Computed values

| compound | space group | theory | E_form [eV atom⁻¹] |
|---|---|---|---|
| NbHf₃CN₃ | Amm2 | r2SCAN | -1.57 |